r²SCAN+rVV10 shifted to the HSE06 gap gives C19H18O (C2) a refractive index at 589 nm (at 38° from c) of 1.81, a refractive index at 589 nm (at 49° from a) of 2.03 and a refractive index at 589 nm (along b) of 2.09.